Calculations on the oxygen vacancy in monoclinic zirconia (space group #14) (O site, CN = 3 (Zr), d_avg = 2.09 Å, M = 0 μB (q = +2), 1 μB (q = +1)) with HISS (remark: from an extrapolated curve; such barriers missed their lab check, and real ones can be far lower) yield an Eb,n (classical, CC diagram, q = +2 before capture) of 0.10 eV.
Calculations on a selenium-for-oxygen substitution in baddeleyite-type hafnium oxide (O site type: 3 × Hf at mean 2.08 Å, spin polarization 0 μB at q = +4 and 1 μB at q = +3, metastable minimum used for q = +4) with r²SCAN (remark: it has rearranged away from the named sites; one charge is never the lowest (negative U); the host also self-traps holes; such barriers missed their lab check, and real ones can be far lower) yield a height of the crossing point above the initial-state minimum in the configuration coordinate diagram, hole capture at q = +3 of 0.11 eV and a Marcus activation energy for hole capture by the defect in charge state +3 of 0.08 eV.
With HSE, we obtain for the oxygen vacancy paired with the oxygen vacancy in monoclinic gallium oxide (O sites: CN = 3 to Ga, d_avg = 1.91 Å, and CN = 3 to Ga, d_avg = 1.87 Å, M = 0 μB (q = +2), 1 μB (q = +1)) (remark: one charge is never the lowest (negative U); from an extrapolated curve; such barriers missed their lab check, and real ones can be far lower) an Eb,n (classical, CC diagram, q = +2 before capture) of 0.05 eV and a Marcus barrier for electron capture in charge state +2 of 0.05 eV.
Calculations on silicon on the nitrogen site paired with the nitrogen vacancy in beta-silicon nitride (N sites: CN = 3 to Si, d_avg = 1.74 Å, and CN = 3 to Si, d_avg = 1.74 Å, M = 0 μB (q = -2), 1 μB (q = -3)) with DD-r²SCAN (remark: such barriers missed their lab check, and real ones can be far lower) yield an Eb,n (classical, CC diagram, q = -2 before capture) of 0.00 eV and a Marcus barrier for electron capture in charge state -2 of 0.00 eV.
Calculations on a tungsten interstitial in alpha-gallium nitride (total magnetic moment 0 μB for q = +4 and 1 μB for q = +3, metastable configuration at q = +3) with DD-r²SCAN (remark: the carrier changes its orbital on the way; from an extrapolated curve; such barriers missed their lab check, and real ones can be far lower) yield an Eb,n (classical, CC diagram, q = +4 before capture) of 0.34 eV.
With HISS, we obtain for substitutional platinum in diamond-cubic germanium (space group #227) (spin magnetic moments of 1 and 0 μB in charge states +1 and 0, respectively) (remark: the spin is unsure; from an extrapolated curve; such barriers missed their lab check, and real ones can be far lower) a height of the crossing point above the initial-state minimum in the configuration coordinate diagram, hole capture at q = 0 of 0.00 eV.
With r²SCAN, we obtain for the oxygen vacancy in alpha-quartz silica (total magnetic moment 1 μB for q = +1 and 0 μB for q = 0, metastable configuration at q = +1) (remark: one charge is never the lowest (negative U); such barriers missed their lab check, and real ones can be far lower) an Eb,n (classical, CC diagram, q = +1 before capture) of 1.67 eV.
Calculations on the aluminum vacancy in alpha-alumina (space group #167) (total magnetic moment 2 μB for q = +1 and 3 μB for q = 0, metastable configuration at q = +1) with HISS (remark: may be a broken-symmetry spin state; the spin is unsure; the carrier changes its orbital on the way; such barriers missed their lab check, and real ones can be far lower) yield a height of the crossing point above the initial-state minimum in the configuration coordinate diagram, hole capture at q = 0 of 0.00 eV and a Marcus activation energy for hole capture by the defect in charge state 0 of 0.00 eV.
Calculations on a native carbon interstitial in 4H-silicon carbide (spin magnetic moments of 1 and 2 μB in charge states +1 and 0, respectively) with HISS (remark: the spin is unsure; from an extrapolated curve; such barriers missed their lab check, and real ones can be far lower) yield an Eb,n (classical, CC diagram, q = +1 before capture) of 1.03 eV.
Calculations on the gallium vacancy paired with a hydrogen interstitial in monoclinic InGaZnO4 (IGZO) (space group #10) (ordered cation arrangement, net magnetization 1 μB (q = -1), 0 μB (q = -2)) with HISS (remark: one charge is never the lowest (negative U); from an extrapolated curve; such barriers missed their lab check, and real ones can be far lower) yield a height of the crossing point above the initial-state minimum in the configuration coordinate diagram, hole capture at q = -2 of 0.17 eV.
With r²SCAN, we obtain for interstitial Al in diamond cubic Si (space group Fd-3m) (net spin 1 μB at charge +2 and 0 μB at charge +1) (remark: one charge would lose its carrier to a band; such barriers missed their lab check, and real ones can be far lower) a height of the crossing point above the initial-state minimum in the configuration coordinate diagram, hole capture at q = +1 of 0.03 eV and a Marcus activation energy for hole capture by the defect in charge state +1 of 0.03 eV.